Computed values

Crystal	Symmetry	Case	Functional	Remark	Result
α-quartz SiO2	P3221	C on Si's site next to a vacancy of O, charge +1, spin 1/2, about C1 symmetry, nucleus: Si with 3 O at 1.62 Å, with the most spin	HSE06	this charge is never the stable one; the isotropic part lacks core polarization	isotropic ²⁹Si hyperfine coupling a -1088 MHz; axial ²⁹Si hyperfine coupling b (A∥ = a + 2b) -56.3 MHz
short-circuited Pt(001)/PbTiO₃(001)/Pt(001) capacitor with a tetragonal P4mm film	-	16 cation planes thick, ending in TiO2 below and PbO above, fcc Pt strained to fit the film, abrupt single-domain model, at the top electrode	TASK on r2SCAN+rVV10 geometries	the same calculation in r2SCAN+rVV10 missed its lab check; a band edge is near the Fermi level in r2SCAN+rVV10, so carriers may spill into the film; includes any change in the interface's bonding	change in the electron barrier on polarization switching (pointing away from the electrode minus toward it) 0.32 eV
BF₃ adsorbed on the clean, buckled-dimer Si(100)-p(2×2) surface	-	coverage 0.85 per nm², intact	r2SCAN+rVV10	at best metastable, as a reacted form is lower in r2SCAN+rVV10	shortest bond from adsorbate B to surface Si 2.34 Å; largest change in B-F bond length on adsorption 0.067 Å
cubic Fe (elemental iron)	Im3̄m	hydrogen interstitial at a screw dislocation with Burgers vector b = 1/2⟨111⟩, Burgers vector 1/2⟨111⟩, line along ⟨111⟩, one defect per 7.4 Å of line	RPBE	-	distance from H to its nearest atom (at the core) 1.75 Å; Löwdin charge of H (at the core) -0.27 e; distance of its best site from the core's centre 1.6 Å; excess Voronoi volume of its best site in the clean core 3.4 %
boron at the Σ7 (321)[1̄11] symmetric tilt grain boundary in body-centered cubic molybdenum	-	one solute atom per 0.93 nm²	RPBE	the same calculation in r2SCAN missed its lab check	segregation energy from an interstitial site in bulk Mo (negative if bound) (most stable site) -2.60 eV
hydroxylated monoclinic HfO2(-111), with 2.3 terminal OH and 2.3 bridging OH per nm²	-	surface O atom (bonded to H and Hf, and to Hf of the adsorbate; donating an H bond to I; 0.1 Å above the adsorbate-free surface's top heavy atom) beside the adsorbed product of the step O-H* + HfI4 → O-HfI3* + HI, coverage 0.76 per nm²	HSE06 ΔSCF on r2SCAN+rVV10 geometries	its lab check passed, but had no case like this; the product may have lower forms	core-level O 1s binding energy (from the vacuum level of the adsorbate-free surface, calibrated to one measured line) 536.74 eV; core-level O 1s binding-energy shift (relative to the substrate's own line) 1.54 eV
amorphous In-Ga oxide (In:Ga = 3:1)	-	O atom (bonded to 3 In and 1 Ga at 1.87 to 2.51 Å), defect-free, quenched sample 1	HSE06 on r2SCAN geometries	such values missed their lab check; a learned potential made the glass	quadrupole coupling C_Q of ¹⁷O -3.34 MHz
a-Si₃N₄ with F and NH (rearranged structure)	-	one impact of a neutral 50 eV Ar atom, incident along the normal, on a line that passes 1.77 Å from H 0.7 Å above the top and 1.30 Å from N at the top, slab at 0 K	r2SCAN molecular dynamics	not checked against measurements; one trajectory, not a mean; a learned potential made the glass	exit angle of the reflected Ar (from the normal) 8 degrees; scattering angle of the reflected Ar (from its incident direction) 172 degrees
the reaction Al(N(CH3)2)3Br* → Al(N(CH3)2)3* + Br* on Al-terminated γ-TiAl(110)	-	-	harmonic transition-state theory on rev-vdW-DF2	this method missed its lab check on barriers	log10 of the forward rate constant in s⁻¹ (200 °C) 4.3; log10 of the forward rate constant in s⁻¹ (300 °C) 6.0; log10 of the forward rate constant in s⁻¹ (400 °C) 7.1; log10 of the backward rate constant in s⁻¹ (300 °C, per site at unit coverages) 4.2
a free-standing (0001) film of 3 cation layers cut from wurtzite (P63mc) ZnO	-	2×2 cell, with 2 × (OH⁻ added on the positive face and H⁺ added on the negative face) per 36 Å² cell	r2SCAN+rVV10	not checked against measurements; sensitive to the arrangement of H; the k-mesh can miss a band edge	ionisation energy (polarization's positive face) 4.19 eV; ionisation energy (polarization's negative face) 5.02 eV; electron affinity (polarization's positive face) 2.53 eV; electron affinity (polarization's negative face) 3.36 eV; theoretical band gap (counting any surface states) 1.65 eV
1T-hafnium disulphide	-	substitutional germanium impurity at the sulfur site (GeS)	DD-RSH-CAM	-	distance from the Ge atom to its nearest neighbour, Hf (charge -2) 2.61 Å; displacement of the Ge atom from the lattice site (charge -2) 0.32 Å
rammelsbergite (nickel diarsenide)	Pnnm	r2SCAN structure, axes c < a < b	r2SCAN + SOC + Boltzmann transport with a constant mean free path	not checked against measurements	transverse orbital magnetoresistance Δρ/ρ (averaged over three axes, with field times mean free path at 100 T nm) 1.8 %; transverse orbital magnetoresistance Δρ/ρ (averaged over three axes, with field times mean free path at 1000 T nm) 43 %; longitudinal orbital magnetoresistance Δρ/ρ (averaged over three axes, with field times mean free path at 100 T nm) 0.44 %; longitudinal orbital magnetoresistance Δρ/ρ (averaged over three axes, with field times mean free path at 1000 T nm) 11 %
CH₂C adsorbed on the Si-terminated (112) surface of tetragonal WSi₂	-	-	rev-vdW-DF2	the surface itself rearranges	shortest bond from adsorbate C to surface Si 1.86 Å; shortest bond from adsorbate C to surface W 2.26 Å; C-C bond length within the adsorbate 1.42 Å; longest C-H bond length within the adsorbate 1.10 Å
bare InP(110)	-	Cl atom (bonded to In of the surface) of the adsorbed product of the step MoO2Cl2 → MoO2Cl* + Cl*, coverage 0.68 per nm²	HSE06 ΔSCF on r2SCAN+rVV10 geometries	not checked against measurements; the product may have lower forms	core-level Cl 2p3/2 binding-energy shift (relative to Cl bonded to Mo in gaseous MoO2Cl2) -4.00 eV
polar Pca2₁ Hf₀.₅Zr₀.₅O₂ containing La on 6.25% of cation sites together with compensating O-site vacancies on 1.56% of O sites	-	(001) film at +1% biaxial strain, one quasi-random Hf15Zr15La2O63 cell	r2SCAN	not checked against measurements	mean static permittivity (at fixed strain) 25.9; static permittivity normal to the film (at fixed strain) 27.4; mean optical permittivity 4.82; static permittivity along the long axis a (at fixed strain) 22.5; static permittivity along b (at fixed strain) 28.0; static permittivity along the polar axis c (at fixed strain) 27.4
clean Rh(111) surface	-	C atom (bonded to 2 F and C, and to Rh of the surface; one of 2 alike) of intact adsorbed hexafluorobutadiene, coverage 1.01 per nm²	r2SCAN ΔSCF on r2SCAN+rVV10 geometries	its lab check passed, but had no case like this	core-level C 1s binding energy (from the Fermi level, calibrated to one measured line) 287.19 eV